First-principles data

non-crystalline Si3N4 with 4.3 surface NH2 and 4.3 surface NH per square nanometer, bis(ethylcyclopentadienyl)ruthenium adsorbed on a full inhibitor layer of CF3COOH (bound by CF3COOH + NH2* → C2O2F3* + NH3; 3.4 per nm²), less one molecule per cell,, lateral cell area: 1.16 nm² | transition-state theory on ωB97M-V//r²SCAN+rVV10 (remark: not checked against measurements; one patch of a glass that a learned potential made; the slab has a lower form; with estimated vibrations) | Arrhenius activation energy of molecular desorption at 250 °C 0.86 eV | log10 of the molecular desorption rate constant in s⁻¹ at 150 °C 7.9 | log10 of the molecular desorption rate constant in s⁻¹ at 250 °C 9.9 | log10 of the molecular desorption rate constant in s⁻¹ at 350 °C 11.2
bare W(110), bis(ethylbenzene)molybdenum adsorbed on a full inhibitor layer of aniline (bound by aniline → C6H6N* + ½ H2; 2.0 per nm²), less one molecule per cell,, 1.48 nm² cell | transition-state theory on optB88-vdW//r²SCAN+rVV10 (remark: not checked against measurements; a structure isn't fully relaxed; with estimated vibrations) | Arrhenius activation energy of molecular desorption at 250 °C 3.30 eV | log10 of the molecular desorption rate constant in s⁻¹ at 150 °C -19.5 | log10 of the molecular desorption rate constant in s⁻¹ at 250 °C -11.9 | log10 of the molecular desorption rate constant in s⁻¹ at 350 °C -6.8
bare Ru(0001), tetrakis(dimethylamido)molybdenum adsorbed, 1.01 nm² cell | transition-state theory on optB88-vdW//r²SCAN+rVV10 (remark: not checked against measurements; crowded by its periodic images) | Arrhenius activation energy of molecular desorption at 250 °C 3.62 eV | log10 of the molecular desorption rate constant in s⁻¹ at 150 °C -20.2 | log10 of the molecular desorption rate constant in s⁻¹ at 250 °C -12.0 | log10 of the molecular desorption rate constant in s⁻¹ at 350 °C -6.4 | log10 of the molecular desorption rate constant in s⁻¹ at 450 °C -2.4
clean (111) facet of Cu, HfCl4 adsorbed on a full inhibitor layer of (dimethylamino)dimethyl(octyl)silane (bound by SiMe2(nOct)(NMe2) → SiC12H28N* + ½ H2; 1.3 per nm²), less one molecule per cell,, lateral cell area: 1.48 nm² | transition-state theory on r²SCAN+rVV10 (remark: not checked against measurements; with estimated vibrations) | Arrhenius activation energy of molecular desorption at 250 °C 1.55 eV | log10(ν_des / s⁻¹) for desorption of the intact molecule at 250 °C 16.8 | log10 of the molecular desorption rate constant in s⁻¹ at 150 °C -1.7 | log10 of the molecular desorption rate constant in s⁻¹ at 250 °C 1.9 | log10 of the molecular desorption rate constant in s⁻¹ at 350 °C 4.3
model SiOCH: methylated a-SiO2, 2.8 Si-CH3 nm⁻², 1.4 OH nm⁻², triisobutylaluminium adsorbed, lateral cell area: 1.45 nm² | transition-state theory on optB88-vdW//r²SCAN+rVV10 (remark: not checked against measurements; crowded by its periodic images; one patch of a glass that a learned potential made; the slab may have a lower form) | Arrhenius activation energy of molecular desorption at 250 °C 1.46 eV | log10 of the molecular desorption rate constant in s⁻¹ at 150 °C 2.5 | log10 of the molecular desorption rate constant in s⁻¹ at 250 °C 5.9 | log10 of the molecular desorption rate constant in s⁻¹ at 350 °C 8.1 | log10 of the molecular desorption rate constant in s⁻¹ at 450 °C 9.7
clean (100)-oriented TiN surface, tricarbonyl(trimethylenemethane)ruthenium adsorbed on a full inhibitor layer of 1,2,4-triazole (bound by triazole → C2H2N3* + ½ H2; 5.6 per nm²), less one molecule per cell,, lateral cell area: 1.78 nm² | transition-state theory on r²SCAN+rVV10 (remark: not checked against measurements; with estimated vibrations) | Arrhenius activation energy of molecular desorption at 250 °C 0.86 eV | log10(ν_des / s⁻¹) for desorption of the intact molecule at 250 °C 17.6 | log10 of the molecular desorption rate constant in s⁻¹ at 150 °C 7.3 | log10 of the molecular desorption rate constant in s⁻¹ at 250 °C 9.3 | log10 of the molecular desorption rate constant in s⁻¹ at 350 °C 10.6
non-crystalline TiO2 with 4.1 surface OH groups per square nanometer, H2O adsorbed on a full inhibitor layer of aniline (bound by aniline + OH* → C6H6N* + H2O; 2.7 per nm²), lateral cell area: 1.46 nm² | transition-state theory on rev-vdW-DF2//r²SCAN+rVV10 (remark: r2SCAN+rVV10 missed its lab check on layers' densities and losses; one patch of a glass that a learned potential made) | Arrhenius activation energy of molecular desorption at 250 °C 0.47 eV | log10 of the molecular desorption rate constant in s⁻¹ at 150 °C 10.6 | log10 of the molecular desorption rate constant in s⁻¹ at 250 °C 11.7 | log10 of the molecular desorption rate constant in s⁻¹ at 350 °C 12.4 | log10 of the molecular desorption rate constant in s⁻¹ at 450 °C 12.9
amorphous Al2O3 with 7.2 OH per nm², dicarbonyl(methylcyclopentadienyl)(nitrosyl)molybdenum adsorbed, 1.11 nm² cell | transition-state theory on optB88-vdW//r²SCAN+rVV10 (remark: not checked against measurements; one patch of a glass that a learned potential made; the slab has a lower form) | Arrhenius activation energy of molecular desorption at 250 °C 1.11 eV | log10 of the molecular desorption rate constant in s⁻¹ at 150 °C 5.2 | log10 of the molecular desorption rate constant in s⁻¹ at 250 °C 7.7 | log10 of the molecular desorption rate constant in s⁻¹ at 350 °C 9.4 | log10 of the molecular desorption rate constant in s⁻¹ at 450 °C 10.6
non-crystalline HfO2 with 6.7 surface OH groups per square nanometer, tetrakis(tert-butoxo)hafnium adsorbed on a full inhibitor layer of bis(dimethylamino)dimethylsilane (bound by SiMe2(NMe2)2 + H* → SiC4H12N* + C2H7N; 1.7 per nm²), lateral cell area: 1.19 nm² | transition-state theory on r²SCAN+rVV10 (remark: not checked against measurements; crowded by its periodic images; one patch of a glass that a learned potential made; with estimated vibrations) | Arrhenius activation energy of molecular desorption at 250 °C 1.05 eV | log10(ν_des / s⁻¹) for desorption of the intact molecule at 250 °C 20.8 | log10 of the molecular desorption rate constant in s⁻¹ at 150 °C 8.3 | log10 of the molecular desorption rate constant in s⁻¹ at 250 °C 10.7 | log10 of the molecular desorption rate constant in s⁻¹ at 350 °C 12.3
clean (110) facet of Mo, hexafluoroacetylacetone (enol) adsorbed, lateral cell area: 1.12 nm² | transition-state theory on optB88-vdW//r²SCAN+rVV10 (remark: not checked against measurements) | Arrhenius activation energy of molecular desorption at 250 °C 3.17 eV | log10 of the molecular desorption rate constant in s⁻¹ at 150 °C -18.3 | log10 of the molecular desorption rate constant in s⁻¹ at 250 °C -11.1 | log10 of the molecular desorption rate constant in s⁻¹ at 350 °C -6.2 | log10 of the molecular desorption rate constant in s⁻¹ at 450 °C -2.7